Relaxed structures from a DFT study of interstitial O near the interface of amorphous HfO2 on amorphous InGa3Zn2O8

They can include metastable forms and reference structures, such as a clean host or a free molecule. Learned potentials proposed many of the starting structures, and made any amorphous part.

A periodic cell (Ga30Hf40In10O161Zn20), relaxed in r2SCAN:
261
Lattice="11 0 0 0 11 0 0 0 25.96" pbc="T T T"
O 6.27 8.407 0.01
Ga 0.871 4.853 0.177
O 0.648 1.342 0.389
Ga 1.808 9.373 0.552
O 4.518 5.749 0.73
O 4.28 10.987 0.66
O 0.481 8.109 0.85
O 10.28 5.844 0.936
O 3.436 8.458 0.907
Zn 4.779 1.884 0.989
In 9.764 2.435 1.105
O 7.713 9.962 1.307
Zn 7.301 0.849 1.71
O 1.831 5.514 1.665
O 7.179 5.855 1.705
Zn 7.075 7.97 1.781
In 9.801 9.795 1.824
O 1.062 10.377 1.951
Ga 1.42 1.291 2.145
O 6.234 2.612 2.132
Zn 5.714 4.566 2.072
Ga 4.501 9.768 2.09
O 3.171 2.025 2.184
Ga 0.51 6.777 2.265
O 9.014 7.77 2.343
O 0.602 3.03 2.396
O 9.354 0.849 2.471
Ga 8.894 5.611 2.529
In 3.472 6.755 2.462
O 8.907 3.722 2.553
Zn 2.63 3.839 2.701
O 5.229 8.069 2.857
O 5.78 0.048 2.973
O 1.72 7.85 3.15
O 4.246 4.885 3.37
O 3.358 10.156 3.49
Zn 7.562 2.859 3.618
O 10.594 5.796 3.553
Zn 4.065 1.001 3.71
Ga 1.517 9.653 3.741
Ga 0.167 4.069 3.898
O 10.316 9.623 3.98
O 1.185 0.746 4.08
O 8.179 6.031 4.294
In 10.094 0.78 4.509
In 9.059 7.936 4.496
Ga 6.749 10.631 4.461
O 1.903 4.269 4.568
Ga 5.446 7.859 4.714
O 7.098 8.865 4.689
O 8.025 0.949 4.934
O 3.473 6.875 4.872
O 10.249 2.951 5.037
O 6.609 3.536 5.093
Ga 3.482 5.026 5.169
O 3.686 1.973 5.263
Ga 7.218 5.167 5.552
O 1.624 9.289 5.6
O 5.89 6.407 5.714
O 5.864 0.217 5.966
In 1.915 1.239 6.03
Ga 2.755 7.988 6.132
Zn 5.076 2.875 6.171
O 4.572 8.658 6.343
O 9.733 7.881 6.46
O 10.825 0.309 6.555
Zn 0.016 9.296 6.685
Ga 7.457 1.074 6.765
Ga 10.453 3.37 6.813
O 4.086 4.499 6.85
Ga 4.745 10.346 7.108
O 1.071 2.641 7.334
O 10.533 5.123 7.286
O 7.931 5.162 7.278
O 3.043 0 7.393
Zn 5.651 7.194 7.418
O 6.313 2.291 7.57
O 9.092 2.285 7.566
Ga 9.12 6.587 7.621
O 2.04 7.376 7.71
O 8.321 10.721 7.771
Ga 9.934 0.599 8.208
O 7.399 7.609 8.232
Zn 0.927 5.835 8.288
O 5.788 10.36 8.604
In 7.697 3.57 8.673
O 0.403 9.792 8.652
Ga 4.21 4.626 8.789
O 4.548 6.607 8.891
Ga 7.452 9.384 8.851
Ga 2.203 10.318 8.897
Zn 1.783 2.61 9.055
Zn 5.453 1.493 9.171
O 3.782 2.838 9.189
O 10.205 6.872 9.207
Ga 2.844 7.35 9.455
O 3.464 9.133 9.541
O 6.016 4.573 9.622
O 2.366 5.429 9.617
O 1.968 0.754 9.972
O 9.934 0.969 10.032
Ga 10.722 8.676 10.012
O 7.176 1.992 10.063
O 8.944 9.285 10.112
In 6.33 6.605 10.192
O 8.852 4.141 10.435
O 6.424 8.794 10.492
O 1.335 7.822 10.607
Ga 9.553 5.848 10.672
Ga 4.854 9.826 10.662
O 4.828 0.642 10.762
O 1.088 3.117 10.765
Ga 8.333 0.902 10.998
Zn 0.537 0.445 11.184
O 8.149 6.832 11.198
In 3.357 1.944 11.284
Ga 1.819 4.756 11.417
Zn 7.133 3.411 11.515
O 3.51 3.976 11.746
O 10.968 5.315 11.693
Ga 7.959 8.761 11.693
O 5.06 6.651 11.855
O 0.067 9.587 11.863
In 10.213 3.148 12.014
O 7.777 10.63 12.196
O 4.454 9.309 12.368
O 8.299 2.099 12.476
Ga 4.705 5.044 12.536
Ga 1.101 8.026 12.5
O 2.549 0.827 12.839
O 10.835 1.266 12.803
O 2.097 6.304 12.836
O 6.247 4.143 12.985
Zn 5.659 8.032 13.18
O 1.225 3.675 13.347
O 5.371 1.44 13.39
O 10.55 7.38 13.408
O 7.559 8.209 13.393
Zn 10.255 10.397 13.426
Zn 3.441 10.257 13.58
O 9.647 4.228 13.805
Hf 0.238 5.502 13.873
Hf 7.332 0.816 14.014
Hf 1.401 1.863 14.11
O 2.034 8.608 14.075
O 4.322 5.274 14.397
Zn 8.874 7.376 14.545
O 5.557 2.047 14.745
Hf 3.144 6.944 14.712
O 8.857 10.659 14.716
Hf 5.823 4.133 15.029
O 4.903 7.938 14.974
O 0.492 10.901 15.075
O 8.3 2.147 15.323
O 6.09 10.651 15.322
O 1.664 5.649 15.376
O 2.839 2.227 15.546
O 3.256 10.466 15.488
O 7.395 5.135 15.592
O 10.097 5.921 15.638
O 0.095 2.356 15.652
Hf 9.219 4.013 15.828
Hf 9.813 0.858 16.077
Hf 1.499 9.486 16.134
Hf 4.506 0.818 16.243
O 7.936 7.872 16.182
Hf 6.155 8.885 16.394
O 2.644 7.678 16.606
O 10.952 8.123 16.705
O 5.423 3.975 16.984
O 10.978 4.145 17.125
Hf 0.69 6.236 17.08
Hf 1.768 2.993 17.151
O 10.075 10.407 17.486
O 5.957 1.264 17.613
O 5.464 7.275 17.594
O 8.446 4.314 17.71
Hf 6.879 5.69 17.776
Hf 9.108 8.52 17.755
O 4.839 9.868 17.755
O 3.48 1.908 17.931
O 9.462 1.872 17.87
O 7.44 9.705 17.922
O 2.119 10.125 17.873
O 2.206 4.816 18.025
Hf 3.655 8.139 18.408
O 0.993 1.751 18.512
O 8.238 6.875 18.706
Hf 5.279 2.896 18.771
Hf 10.029 3.678 18.925
O 10.754 5.798 18.922
O 1.645 7.547 18.987
Hf 6.437 0.018 19.227
Hf 10.092 0.461 19.223
Hf 2.684 0.502 19.333
O 6.058 4.829 19.373
O 10.125 8.467 19.551
O 3.822 6.51 19.668
O 6.92 2.143 19.791
Hf 1.783 5.642 19.909
O 4.644 0.952 19.994
O 3.284 9.466 20.064
O 8.379 10.851 20.115
O 0.777 10.813 20.188
O 0.732 3.909 20.313
O 8.84 4.561 20.283
O 4.211 3.467 20.427
O 9.859 2.109 20.456
Hf 9.465 6.527 20.462
Hf 0.945 8.792 20.518
O 6.147 9.774 20.905
O 2.369 1.634 21.111
Hf 4.743 5.36 21.149
Hf 7.609 3.275 21.302
O 0.405 6.811 21.28
O 8.057 7.71 21.326
Hf 0.559 2.302 21.53
O 2.661 5.601 21.735
Hf 8.102 9.656 21.798
Hf 4.382 9.066 21.855
O 10.272 9.477 21.936
Hf 4.22 2.033 21.991
O 6.636 4.928 21.962
O 5.296 7.203 22.009
O 2.297 8.454 22.122
O 6.233 2.154 22.508
O 9.133 5.739 22.501
O 4.238 10.98 22.515
O 8.717 2.808 22.931
O 4.247 3.987 22.894
Hf 7.23 6.701 22.953
O 0.491 3.482 23.123
Hf 1.643 6.78 23.068
O 0.434 0.943 23.226
O 7.161 8.744 23.467
O 8.669 10.775 23.482
Hf 10.665 10.162 23.742
Hf 9.675 4.371 23.857
O 3.177 1.725 24.012
O 0.353 8.22 23.973
O 4.269 8.933 24.008
Hf 7.111 2.216 24.415
O 3.102 6.365 24.402
O 0.311 5.798 24.499
O 5.79 5.977 24.459
Hf 3.932 10.871 24.554
O 6.078 0.326 24.698
Hf 1.281 2.176 24.668
Hf 4.147 4.488 24.778
O 8.442 6.68 24.755
O 8.024 3.974 25.018
O 1.923 10.315 24.953
Hf 7.497 9.956 25.14
O 5.428 3.012 25.404
Hf 10.195 7.365 25.387
Hf 4.624 7.466 25.358
O 10.675 3.498 25.523
O 2.333 3.828 25.465
O 9.603 9.431 25.489
Zn 7.209 5.517 25.802
O 8.224 1.315 25.889

A periodic cell (Ga30Hf40In10O161Zn20, net moment 2 μB), relaxed in r2SCAN:
261
Lattice="11 0 0 0 11 0 0 0 25.96" pbc="T T T"
O 6.282 8.379 0
Ga 0.837 4.853 0.197
O 0.592 1.319 0.35
Ga 1.799 9.329 0.565
O 4.49 5.738 0.743
O 4.309 10.971 0.652
O 0.544 8.006 0.8
O 3.44 8.441 0.936
Zn 4.758 1.88 0.981
O 10.242 5.825 0.965
In 9.701 2.436 1.085
O 7.654 9.968 1.323
Zn 7.251 0.852 1.718
O 1.798 5.484 1.703
O 7.151 5.836 1.711
Zn 7.066 7.954 1.777
In 9.744 9.821 1.823
O 0.97 10.347 1.917
Ga 1.366 1.26 2.104
O 3.118 1.999 2.136
O 6.229 2.592 2.131
Zn 5.687 4.549 2.116
Ga 4.488 9.749 2.09
Ga 0.48 6.759 2.281
O 9.018 7.782 2.323
O 0.542 2.99 2.367
O 9.306 0.862 2.474
Ga 8.861 5.618 2.541
In 3.446 6.725 2.526
O 8.914 3.727 2.597
Zn 2.571 3.801 2.675
O 5.231 8.047 2.869
O 5.731 0.043 3.016
O 1.674 7.853 3.16
O 4.189 4.804 3.365
O 3.269 10.179 3.394
Zn 7.551 2.869 3.639
O 10.556 5.786 3.588
Zn 3.991 0.993 3.67
Ga 1.458 9.656 3.73
Ga 0.092 4.025 3.87
O 10.288 9.635 3.97
O 1.162 0.73 4.069
O 8.091 6.108 4.273
In 10.083 0.779 4.503
In 9.084 7.947 4.507
Ga 6.74 10.705 4.489
O 1.831 4.112 4.569
Ga 5.548 7.919 4.7
O 7.159 8.951 4.694
O 8.023 1.027 4.936
O 3.332 6.706 4.859
O 6.508 3.655 4.998
O 10.233 2.922 5.069
Ga 3.381 4.903 5.174
O 3.675 1.914 5.267
Ga 7.158 5.239 5.571
O 1.59 9.293 5.592
O 5.918 6.563 5.853
O 4.396 8.796 5.925
O 5.905 0.318 6.025
In 1.91 1.167 6.041
Ga 2.706 7.933 6.035
Zn 5.092 2.854 6.098
O 9.743 7.874 6.493
O 10.786 0.256 6.553
Ga 7.534 1.134 6.783
Ga 10.519 3.337 6.832
O 4.063 4.432 6.842
Zn 0.056 9.264 6.752
Ga 4.747 10.28 6.96
O 8.08 5.051 7.167
O 10.651 5.09 7.297
O 3.128 0.01 7.441
O 1.075 2.508 7.417
O 6.396 2.401 7.511
Zn 5.7 7.485 7.504
O 9.131 2.272 7.59
Ga 9.231 6.489 7.618
O 2.096 7.364 7.698
O 8.29 10.767 7.861
O 5.859 9.388 8.084
Ga 9.972 0.604 8.216
Zn 1.018 5.799 8.33
O 7.611 7.35 8.385
In 7.784 3.622 8.699
Ga 7.614 9.211 8.739
O 0.548 9.827 8.686
Ga 4.249 4.671 8.751
O 4.614 6.612 8.883
Zn 5.458 1.743 9.034
Ga 2.35 10.366 8.986
Zn 1.882 2.564 9.132
O 3.844 2.886 9.235
O 10.324 6.845 9.226
Ga 2.903 7.321 9.445
O 6.053 4.558 9.61
O 2.452 5.408 9.644
O 3.507 9.081 9.627
O 9.977 0.956 10.032
O 7.192 2.01 10.047
Ga 10.864 8.674 10.006
O 9.076 9.25 10.023
O 2.121 0.779 10.11
O 4.857 0.422 10.199
In 6.422 6.552 10.188
O 8.879 4.229 10.439
O 6.547 8.779 10.446
O 1.42 7.801 10.64
O 0.928 3.202 10.656
Ga 9.653 5.882 10.697
Ga 4.945 9.685 10.666
Ga 8.368 0.916 10.966
Zn 0.581 0.482 11.16
O 8.241 6.89 11.303
In 3.778 1.791 11.373
Ga 1.849 4.647 11.429
Zn 7.029 3.282 11.598
Ga 8.08 8.843 11.583
O 0.047 5.388 11.745
O 3.561 3.887 11.764
O 5.099 6.663 11.829
O 0.125 9.601 11.854
In 10.225 3.174 12.001
O 7.874 10.607 12.162
O 8.404 2.102 12.437
O 4.717 9.449 12.439
O 5.707 1.47 12.525
Ga 4.698 5.052 12.536
Ga 1.181 8.046 12.519
O 10.966 1.302 12.796
O 2.8 0.868 12.942
O 2.177 6.336 12.896
O 6.291 4.255 13.008
Zn 5.715 7.965 13.175
O 7.692 7.989 13.25
O 1.304 3.709 13.296
Zn 10.293 10.461 13.402
O 10.651 7.429 13.466
Zn 3.539 10.194 13.676
O 9.725 4.228 13.822
Hf 0.298 5.512 13.886
Hf 7.254 0.915 14.007
Hf 1.512 1.905 14.077
O 2.156 8.658 14.063
O 4.309 5.271 14.392
Zn 9.071 7.454 14.645
O 8.841 10.761 14.639
Hf 3.178 6.934 14.742
O 5.653 2.134 14.815
O 4.955 7.957 14.94
O 0.496 10.848 15.041
Hf 5.799 4.119 15.069
O 8.346 2.208 15.297
O 6.073 10.671 15.255
O 1.679 5.659 15.413
O 2.925 2.395 15.521
O 7.376 5.162 15.63
O 10.093 5.971 15.637
O 3.299 10.57 15.559
O 0.262 2.286 15.679
Hf 9.157 4.084 15.824
Hf 9.845 0.885 16.036
O 7.965 8.067 16.061
Hf 1.542 9.512 16.143
Hf 4.536 1.032 16.152
Hf 6.128 8.935 16.438
O 2.685 7.714 16.615
O 10.973 8.148 16.696
Hf 1.759 3.02 17.139
O 5.408 4.02 17.052
O 10.944 4.16 17.083
Hf 0.688 6.254 17.108
O 5.476 7.225 17.543
O 10.05 10.432 17.454
O 5.903 1.24 17.63
O 8.419 4.295 17.727
Hf 9.111 8.547 17.742
O 9.472 1.882 17.838
Hf 6.828 5.641 17.83
O 3.454 1.932 17.914
O 7.44 9.715 17.929
O 4.892 9.752 17.93
O 2.087 10.155 17.891
O 2.171 4.837 18.034
Hf 3.667 8.099 18.447
O 0.981 1.8 18.537
O 8.232 6.888 18.639
Hf 5.242 2.88 18.813
Hf 10.019 3.679 18.91
O 10.735 5.794 18.917
O 1.636 7.53 18.982
Hf 10.053 0.469 19.207
Hf 6.382 10.981 19.244
Hf 2.637 0.533 19.327
O 6.063 4.789 19.457
O 10.123 8.48 19.532
O 3.825 6.483 19.688
O 6.884 2.118 19.798
Hf 1.76 5.635 19.934
O 4.592 0.957 20.004
O 3.213 9.446 20.092
O 8.354 10.836 20.112
O 0.735 10.825 20.177
O 0.697 3.922 20.333
O 8.818 4.568 20.266
O 9.815 2.116 20.442
O 4.156 3.47 20.445
Hf 9.449 6.535 20.446
Hf 0.948 8.805 20.517
O 6.119 9.781 20.949
O 2.321 1.643 21.129
Hf 4.718 5.344 21.205
Hf 7.582 3.284 21.284
O 0.39 6.822 21.268
O 8.025 7.709 21.298
Hf 0.507 2.307 21.536
O 2.634 5.612 21.758
Hf 8.096 9.652 21.803
Hf 4.341 9.063 21.874
O 10.255 9.484 21.936
Hf 4.173 2.028 22.01
O 6.615 4.918 22.005
O 5.279 7.204 22.022
O 2.259 8.461 22.161
O 6.194 2.157 22.495
O 9.127 5.748 22.464
O 4.181 10.976 22.521
O 8.671 2.84 22.933
O 4.212 3.988 22.915
Hf 7.225 6.696 22.949
O 0.432 3.491 23.13
Hf 1.605 6.78 23.089
O 0.415 0.938 23.227
O 7.215 8.714 23.495
O 8.659 10.777 23.493
Hf 10.643 10.16 23.751
Hf 9.616 4.41 23.886
O 3.138 1.722 24.028
O 0.283 8.205 23.965
O 4.275 8.928 24.019
Hf 7.08 2.199 24.396
O 3.079 6.375 24.413
O 0.288 5.797 24.522
O 5.77 5.968 24.469
Hf 3.897 10.864 24.563
O 6.052 0.315 24.66
Hf 1.237 2.198 24.66
O 8.462 6.532 24.735
Hf 4.118 4.489 24.805
O 1.914 10.269 24.965
O 8.006 3.913 25.081
Hf 7.473 9.972 25.153
O 5.399 3 25.4
Hf 10.161 7.359 25.409
Hf 4.611 7.457 25.377
O 10.642 3.504 25.528
O 2.301 3.833 25.479
O 9.578 9.413 25.522
Zn 7.16 5.468 25.813
O 8.184 1.266 25.875

A periodic cell (Ga30Hf40In10O161Zn20), relaxed in r2SCAN:
261
Lattice="11 0 0 0 11 0 0 0 25.96" pbc="T T T"
O 6.255 8.408 0.014
Ga 0.859 4.849 0.176
O 0.639 1.347 0.388
Ga 1.805 9.371 0.553
O 4.511 5.745 0.738
O 4.289 10.986 0.668
O 10.275 5.843 0.941
O 0.468 8.116 0.856
O 3.432 8.455 0.915
Zn 4.776 1.887 0.978
In 9.752 2.433 1.095
O 7.702 9.963 1.309
Zn 7.291 0.846 1.711
O 1.828 5.517 1.663
O 7.177 5.851 1.704
Zn 7.07 7.967 1.776
In 9.797 9.795 1.812
O 1.068 10.384 1.949
Ga 1.419 1.298 2.137
O 6.222 2.613 2.131
Zn 5.705 4.57 2.073
Ga 4.508 9.767 2.097
O 3.172 2.033 2.186
Ga 0.509 6.777 2.264
O 9.007 7.772 2.338
O 0.606 3.038 2.396
O 9.354 0.847 2.464
Ga 8.892 5.61 2.527
In 3.472 6.761 2.461
O 8.909 3.721 2.55
Zn 2.63 3.848 2.703
O 5.234 8.068 2.868
O 5.784 0.048 3.001
O 1.718 7.845 3.16
O 4.243 4.897 3.384
O 3.359 10.155 3.491
Zn 7.556 2.863 3.603
O 10.591 5.799 3.555
Zn 4.064 1.006 3.7
Ga 1.518 9.654 3.732
Ga 0.173 4.074 3.9
O 10.328 9.625 3.97
O 1.188 0.751 4.077
O 8.176 6.038 4.295
In 10.097 0.784 4.493
In 9.068 7.94 4.485
Ga 6.75 10.632 4.491
O 1.909 4.28 4.578
Ga 5.463 7.847 4.725
O 7.105 8.864 4.705
O 8.031 0.958 4.93
O 3.491 6.9 4.889
O 10.263 2.948 5.036
O 6.609 3.55 5.076
Ga 3.482 5.048 5.182
O 3.704 1.934 5.286
Ga 7.236 5.166 5.565
O 1.653 9.323 5.603
O 5.887 6.388 5.731
O 5.91 0.207 6.029
In 1.921 1.197 6.028
Ga 2.789 8.028 6.142
Zn 5.081 2.896 6.152
O 9.771 7.882 6.436
O 4.61 8.666 6.384
O 10.815 0.292 6.548
Zn 0.038 9.296 6.68
Ga 7.497 1.132 6.761
Ga 10.473 3.372 6.809
O 4.064 4.49 6.872
Ga 4.767 10.354 7.147
O 10.574 5.134 7.234
O 1.075 2.6 7.34
O 7.956 5.169 7.29
Zn 5.685 7.178 7.439
O 3.058 10.989 7.419
O 9.105 2.28 7.548
O 6.35 2.357 7.544
Ga 9.149 6.597 7.598
O 2.087 7.413 7.725
O 8.301 10.746 7.797
Ga 9.942 0.607 8.197
Zn 0.965 5.856 8.234
O 7.438 7.644 8.184
In 7.743 3.582 8.725
O 0.444 9.791 8.651
O 5.73 10.443 8.721
Ga 4.216 4.609 8.81
O 4.591 6.598 8.923
Ga 7.489 9.387 8.858
Ga 2.232 10.29 8.918
Zn 1.798 2.576 9.044
Zn 5.468 1.534 9.105
O 3.828 2.782 9.217
O 10.269 6.895 9.161
Ga 2.882 7.336 9.47
O 6.015 4.526 9.644
O 2.386 5.415 9.58
O 3.503 9.131 9.605
O 2.056 0.723 10.011
O 9.981 0.966 10.02
O 7.212 1.924 10.008
Ga 10.766 8.672 10.004
O 8.99 9.28 10.098
In 6.359 6.539 10.242
O 9.097 4.104 10.258
O 6.484 8.748 10.461
Ga 9.631 5.825 10.595
O 1.374 7.818 10.616
Ga 4.939 9.766 10.673
O 1.205 3.085 10.788
O 4.967 0.687 10.872
Ga 8.385 0.871 10.989
O 8.216 6.794 11.134
Zn 0.574 0.449 11.185
In 3.284 2.048 11.322
Ga 1.841 4.781 11.422
Zn 6.685 3.005 11.597
O 3.569 4.086 11.683
O 0.008 5.311 11.687
Ga 8.026 8.723 11.672
O 5.074 6.725 11.88
O 0.089 9.597 11.858
In 10.148 3.166 11.977
O 5.361 1.414 12.138
O 7.804 10.594 12.168
O 4.597 9.426 12.416
O 8.257 2.083 12.45
Ga 1.122 8.037 12.512
Ga 4.72 5.12 12.583
O 10.839 1.309 12.77
O 2.123 6.324 12.85
O 2.597 0.845 12.862
O 6.246 4.186 12.976
Zn 5.721 8.07 13.226
O 1.281 3.695 13.336
O 10.587 7.383 13.408
O 7.626 8.156 13.356
Zn 10.233 10.425 13.406
Zn 3.434 10.229 13.614
O 9.687 4.203 13.8
Hf 0.254 5.497 13.871
Hf 7.269 0.822 14.003
Hf 1.407 1.889 14.101
O 2.091 8.637 14.061
O 4.311 5.261 14.428
Zn 8.899 7.359 14.562
O 5.624 2.061 14.736
Hf 3.157 6.934 14.73
O 8.809 10.71 14.683
Hf 5.799 4.047 15.043
O 4.898 7.958 14.972
O 0.462 10.867 15.031
O 6.048 10.627 15.245
O 8.309 2.154 15.298
O 1.652 5.661 15.386
O 2.861 2.343 15.503
O 3.256 10.565 15.511
O 7.377 5.09 15.596
O 10.072 5.934 15.618
O 0.15 2.313 15.676
Hf 9.173 4.029 15.815
Hf 9.805 0.861 16.063
Hf 4.536 0.992 16.117
Hf 1.513 9.505 16.129
O 7.918 7.895 16.161
Hf 6.134 8.886 16.426
O 2.652 7.701 16.603
O 10.955 8.129 16.69
O 5.405 3.989 17.021
Hf 1.757 3.012 17.138
O 10.952 4.152 17.099
Hf 0.671 6.24 17.086
O 10.075 10.405 17.463
O 5.903 1.229 17.601
O 5.452 7.212 17.552
O 8.433 4.295 17.718
Hf 9.104 8.514 17.735
Hf 6.847 5.65 17.784
O 3.456 1.926 17.897
O 9.45 1.861 17.855
O 4.897 9.744 17.905
O 7.46 9.729 17.887
O 2.101 10.132 17.873
O 2.178 4.829 18.021
Hf 3.657 8.1 18.424
O 0.981 1.778 18.517
O 8.223 6.87 18.686
Hf 5.249 2.875 18.78
Hf 10.02 3.668 18.913
O 10.737 5.788 18.919
O 1.631 7.529 18.98
Hf 10.052 0.445 19.212
Hf 6.385 10.973 19.208
Hf 2.65 0.517 19.306
O 6.064 4.796 19.411
O 10.117 8.465 19.535
O 3.817 6.485 19.675
O 6.889 2.117 19.78
Hf 1.762 5.631 19.918
O 4.602 0.947 19.983
O 3.224 9.447 20.078
O 8.346 10.828 20.104
O 0.744 10.815 20.174
O 0.712 3.905 20.322
O 8.836 4.553 20.285
O 9.833 2.097 20.439
O 4.176 3.462 20.427
Hf 9.446 6.529 20.449
Hf 0.945 8.793 20.506
O 6.116 9.765 20.912
O 2.342 1.623 21.114
Hf 4.73 5.345 21.166
Hf 7.58 3.272 21.274
O 0.391 6.812 21.273
O 8.033 7.707 21.316
Hf 0.531 2.286 21.519
O 2.643 5.602 21.742
Hf 8.077 9.653 21.793
Hf 4.35 9.061 21.855
O 10.247 9.473 21.93
Hf 4.193 2.023 21.986
O 6.623 4.922 21.979
O 5.274 7.198 22.014
O 2.269 8.455 22.141
O 6.21 2.15 22.498
O 9.123 5.751 22.5
O 4.215 10.975 22.517
O 8.694 2.811 22.91
O 4.229 3.982 22.895
Hf 7.218 6.7 22.951
O 0.472 3.471 23.117
Hf 1.621 6.777 23.07
O 0.417 0.935 23.227
O 7.149 8.738 23.471
O 8.648 10.776 23.48
Hf 10.64 10.157 23.732
Hf 9.662 4.365 23.84
O 3.164 1.723 24.013
O 0.331 8.219 23.977
O 4.257 8.931 24.011
Hf 7.101 2.213 24.397
O 3.084 6.364 24.408
O 0.294 5.796 24.501
O 5.776 5.974 24.463
Hf 3.924 10.871 24.555
O 6.067 0.325 24.691
Hf 1.267 2.174 24.661
Hf 4.133 4.486 24.777
O 8.426 6.68 24.76
O 8.014 3.97 25.007
O 1.924 10.315 24.96
Hf 7.482 9.954 25.139
O 5.42 3.012 25.398
Hf 10.179 7.362 25.39
Hf 4.612 7.463 25.354
O 10.661 3.499 25.516
O 2.32 3.825 25.465
O 9.587 9.431 25.489
Zn 7.199 5.507 25.8
O 8.207 1.317 25.887
